Hf-Pt-Ga compound Hf2Pt9Ga (P4/mmm, No. 123), neutral Pt-on-Hf antisite (PtHf), 24-atom cell / N12 / N(E) within ~0.4 eV of EF: 0.755 states/eV per atom
Nb3Si2 (niobium silicide) (P4/mbm, No. 127), substitutional Gd on the Nb site (GdNb) (4-fold site), 1 in 18 / DFT-HSE06 / N(E) within ~0.4 eV of EF: 0.420 states/eV per atom / spin polarisation near the Fermi level: 0.68 % / total magnetic moment per cell: 7.112 Bohr magnetons / highest spin moment of any atom: 7.097 Bohr magnetons
Ca-Zn-In compound CaZnIn (Pnma, No. 62), substitutional Ga on the In site (GaIn), 1 in 8 / DFT-HSE06 / N(E) within ~0.4 eV of EF: 0.340 states/eV per atom
TiTa2VSi8 (titanium tantalum vanadium silicide) (C2, No. 5) / HISS / N(E) within ~0.4 eV of EF: 0.318 states/eV per atom
La-Au-Cu-Ga compound La2Au4CuGa3 (P-4m2, No. 115) / DFT-PBEsol / N(E) within ~0.4 eV of EF: 0.560 states/eV per atom
Ir-Zn-Ga compound Ir2ZnGa (Fm-3m, No. 225), substitutional Sn on the Ga site (SnGa), 1 in 8 / AM05 (remark: doubtful) / N(E) within ~0.4 eV of EF: 0.281 states/eV per atom
CaAl2Si2 (calcium aluminum silicide) (P6_3/mmc, No. 194) / DFT-HSE06 / N(E) within ~0.4 eV of EF: 0.111 states/eV per atom
Sr3Nb2O7 (strontium niobium oxide) (I4/mmm, No. 139), neutral Nb interstitial (Nb_i), 24-atom cell / BEEF-vdW / N(E) within ~0.4 eV of EF: 0.433 states/eV per atom
Y6RuSb2 (yttrium ruthenium antimonide) (P-62m, No. 189), neutral Y vacancy (VY) (12-fold site), 27-atom cell / r2SCAN+SOC / N(E) within ~0.4 eV of EF: 0.860 states/eV per atom
La-Ag-In-Al compound La2Ag3InAl4 (P-4m2, No. 115), substitutional Mg on the Ag site (MgAg) (5-fold site), 1 in 12 / DFT-HSE06 / N(E) within ~0.4 eV of EF: 0.371 states/eV per atom
Ru-Ir-Cu-Al compound RuIrCu2Al8 (P422, No. 89), substitutional Co on the Cu site (CoCu) (next to 8 Al and 2 Ru), 1 in 8 / MS1 / N(E) within ~0.4 eV of EF: 0.424 states/eV per atom
NbCo2Te3 (niobium cobalt telluride) (P2_1/m, No. 11), neutral Co vacancy (VCo) (9-fold site), 24-atom cell / DFT-HSE06 / N(E) within ~0.4 eV of EF: 0.166 states/eV per atom / spin polarisation near the Fermi level: 0.57 % / total magnetic moment per cell: 9.986 Bohr magnetons / highest spin moment of any atom: 1.989 Bohr magnetons